Computed values

r2SCAN meta-GGA run on HfZrIrPd [F-43m] finished: shear modulus = 25.9 GPa, Young's modulus = 74.3 GPa, Poisson ratio = 0.43, density = 13.2 g/cm³, hydrostatic bulk modulus = 183 GPa, universal anisotropy index = 4.8
r²SCAN+U run on monoclinic W3Ba2O10 [C2/m, no. 12] finished: shear modulus = 60.6 GPa, Young's modulus = 156 GPa, Poisson ratio = 0.29, density = 8.01 g/cm³, hydrostatic bulk modulus = 121 GPa, universal anisotropy index = 0.48
r2SCAN meta-GGA run on rhombohedral Al6AuGd2Si4 [R-3m, no. 166] finished: shear modulus = 50.8 GPa, Young's modulus = 128 GPa, Poisson ratio = 0.26, density = 5.07 g/cm³, hydrostatic bulk modulus = 88.4 GPa, universal anisotropy index = 0.32
r2SCAN meta-GGA run on cubic WCu3O6 [Pa-3, no. 205] finished: shear modulus = 57.7 GPa, Young's modulus = 151 GPa, Poisson ratio = 0.31, density = 6.69 g/cm³, hydrostatic bulk modulus = 131 GPa, universal anisotropy index = 0.02; vs observed: density = 6620 kg/m³
r²SCAN+rVV10 run on monoclinic GaAgTeS [Cc, no. 9] finished: shear modulus = 18.1 GPa, Young's modulus = 49.1 GPa, Poisson ratio = 0.36, density = 5.53 g/cm³, hydrostatic bulk modulus = 57.9 GPa, universal anisotropy index = 1.0
r²SCAN+U run on rhombohedral FeTi2P3O12 [R-3c, no. 167] finished: shear modulus = 63.6 GPa, Young's modulus = 166 GPa, Poisson ratio = 0.31, density = 3.28 g/cm³, hydrostatic bulk modulus = 143 GPa, universal anisotropy index = 0.06
r2SCAN meta-GGA run on Sm2O2S [P-3m1] finished: shear modulus = 64.7 GPa, Young's modulus = 165 GPa, Poisson ratio = 0.27, density = 6.83 g/cm³, hydrostatic bulk modulus = 121 GPa, universal anisotropy index = 0.10; vs observed: density = 6.87 g/cm³ (X-ray)
r2SCAN meta-GGA run on cubic Pd13Te3 [Fd-3m, no. 227] finished: shear modulus = 24.1 GPa, Young's modulus = 68.5 GPa, Poisson ratio = 0.42, density = 11.2 g/cm³, hydrostatic bulk modulus = 148 GPa, universal anisotropy index = 19
r²SCAN+rVV10 run on triclinic C26H22N4O2 [P-1, no. 2] finished: shear modulus = 5.1 GPa, Young's modulus = 13.6 GPa, Poisson ratio = 0.33, density = 1.41 g/cm³, hydrostatic bulk modulus = 11.9 GPa, universal anisotropy index = 6.1
r²SCAN+rVV10 run on La6Sb2TeSe3 [C2/m] finished: shear modulus = 35.6 GPa, Young's modulus = 90.5 GPa, Poisson ratio = 0.27, density = 6.39 g/cm³, hydrostatic bulk modulus = 66.3 GPa, universal anisotropy index = 2.2
r2SCAN meta-GGA run on orthorhombic ThMgN2 [Pnma, no. 62] finished: shear modulus = 82.1 GPa, Young's modulus = 210 GPa, Poisson ratio = 0.28, density = 8.50 g/cm³, hydrostatic bulk modulus = 156 GPa, universal anisotropy index = 0.49
r2SCAN meta-GGA run on orthorhombic Al3Au2PtZr2Hf [Amm2, no. 38] finished: shear modulus = 77.1 GPa, Young's modulus = 199 GPa, Poisson ratio = 0.29, density = 10.5 g/cm³, hydrostatic bulk modulus = 155 GPa, universal anisotropy index = 0.32
r²SCAN+U run on monoclinic VNbO4 [P2/c, no. 13] finished: shear modulus = 79.9 GPa, Young's modulus = 213 GPa, Poisson ratio = 0.33, density = 5.26 g/cm³, hydrostatic bulk modulus = 210 GPa, universal anisotropy index = 0.57
r²SCAN+rVV10 run on BaPdTe [P63/mmc] finished: shear modulus = 28.3 GPa, Young's modulus = 72.9 GPa, Poisson ratio = 0.29, density = 7.13 g/cm³, hydrostatic bulk modulus = 55.3 GPa, universal anisotropy index = 0.21
r2SCAN meta-GGA run on monoclinic Zn2AuCa8 [C2/m, no. 12] finished: shear modulus = 11.7 GPa, Young's modulus = 30.4 GPa, Poisson ratio = 0.30, density = 3.11 g/cm³, hydrostatic bulk modulus = 25.3 GPa, universal anisotropy index = 0.53
r2SCAN meta-GGA run on monoclinic TiAg2CaF8 [P2/m, no. 10] finished: shear modulus = 12.2 GPa, Young's modulus = 31.7 GPa, Poisson ratio = 0.30, density = 4.17 g/cm³, hydrostatic bulk modulus = 18.8 GPa, universal anisotropy index = 3.8